r²SCAN gives SrCuZnAl [R3m, #160] a Vzz(Al) of 2.62 ×10²¹ V/m², an EFG asymmetry parameter η at the Al site of 0.00, a magnitude of the Al quadrupole coupling constant of 9.29 MHz and a position of the highest-frequency peak in the aluminum NQR spectrum of 2.79 MHz.